First-principles data

Compound, Space group, Case, Method, Remark, Result
ZrTaCSn, "P-3m1, no. 164", "oxygen on the carbon site (next to 6 Zr), substituted fraction x = 1/8", MS-PBEl, doubtful: it includes the strain energy of another functional's geometry, ΔE_sub -2.46 eV
Ca2Cu3ZnGa4, "P-4m2, no. 115", "neutral zinc-on-gallium antisite (site 1 of 3), 30-atom host supercell", r2SCAN+D3(BJ), -, D(E) averaged from about 0.4 eV below to about 0.4 eV above EF 0.388 states/eV per atom
NbRhAs2, "Pnma, no. 62", -, DFT (LDA), doubtful: it includes the strain energy of another functional's geometry, formation energy from the elements -0.64 eV per atom
aluminium orthovanadate, "P2/c, no. 13", "germanium on the aluminum site, substituted fraction x = 1/4", DFT (r2SCAN), -, ΔE_sub 3.86 eV
Sr3Ga8, "P-1, no. 2", -, DFT (r2SCAN), -, D(E) averaged from about 0.4 eV below to about 0.4 eV above EF 0.351 states/eV per atom
ScPtGa, "P-6m2, no. 187", "neutral missing gallium atom, 36-atom simulation cell, with respect to the elemental phases", r2SCAN+rVV10, "doubtful: the cells may differ in a second way, such as a distortion that only some of them made, so their differences needn't come from the stated change", defect formation enthalpy ΔHf 2.02 eV
dihafnium silicide, "I4/mcm, no. 140", "zirconium on the hafnium site, substituted fraction x = 1/16", OFR2, doubtful: it includes the strain energy of another functional's geometry, ΔE_sub -0.05 eV
Mn2CrCGe, "I4/mcm, no. 140", "(100) facet, t_film = 5.2 Å", hybrid DFT (HSE06), -, net spin moment 1.88 μ_B/atom
Rh3Al, "I4/mmm, no. 139", "(100) facet, t_film = 3.8 Å", PET-MAD-S 1.6 (machine-learned potential), -, specific surface energy 2.36 J/m^2
RuNi4, "Immm, no. 71", "(010) facet, t_film = 3.5 Å", BEEF-vdW, -, net spin moment 0.58 μ_B/atom
Mg2Zn3Se4Te, "R3m, no. 160", "(11-20) facet, t_film = 4.1 Å", r2SCAN+SOC, doubtful: it includes the strain energy of another functional's geometry, specific surface energy 0.30 J/m^2
InGaBP3, "Imm2, no. 44", "neutral indium-on-gallium antisite, 30-atom host supercell", TPSSh, -, computed largest spacing between adjacent energy levels near the Fermi level 0.994 eV; computed gap between the highest occupied and lowest unoccupied levels 0.994 eV